According to r²SCAN, Br<sub>5</sub>CdClKSb (P1) has a maximum zone-centre vibrational frequency of the computational cell of 206.7 cm-1 and a KCdSbCl<sub>6</sub>–KCdSbBr<sub>6</sub> mixing energy (P312 endmembers as reference) of -0.101 meV per atom.
At the PBEsol level, BaF<sub>5</sub>Y (P4/mmm) (biaxially strained by -1.5% in the (001) plane) shows an E<sub>strained</sub> − E<sub>unstrained</sub> of 4.005 meV per atom and an average in-plane normal stress (+ tensile, − compressive) of -3.176 GPa.
At the MACE-MPA-0 (machine-learned potential) level, Hf<sub>3</sub>O<sub>8</sub>Zr (P1) shows a transverse elastic wave velocity in the polycrystal of 3.176 km/s and a Debye temperature from elastic wave velocities of 463.2 K.
According to r²SCAN, NbNi<sub>2</sub>TiZn<sub>2</sub> (P-3m1) (uniaxial strain ε = -2% along [1-100]) has a density of states within about 0.2 eV of the Fermi energy of 0.420 states/eV per atom, an E<sub>strained</sub> − E<sub>unstrained</sub> of 4.225 meV per atom and an applied uniaxial stress (σ > 0 for tension) of -5.094 GPa.
At the mBEEF level, Co<sub>2</sub>RuSi<sub>2</sub> (Fmmm) shows an atomic volume of 11.8 A^3/atom.
According to HSE06, MnGaP2O8 (C2) (on the lattice of AlGaP2O8) has an average distance from each atom to its closest neighbor of 1.581 Å and an average of the 4 shortest interatomic distances from the Mn site of 1.865 Å.
At the PBEsol level, Cs<sub>2</sub>S<sub>2</sub>Se<sub>2</sub>Sn<sub>2</sub>Sr (C2/m) shows an E<sub>form</sub> of -1.13 eV atom⁻¹.
At the PBEsol level, BaAg2Sn2 (I4/mmm) (+1.5% biaxial strain in the (100) plane) (remark: without LO-TO splitting) shows a highest-frequency Γ mode without LO–TO splitting of 148 cm-1.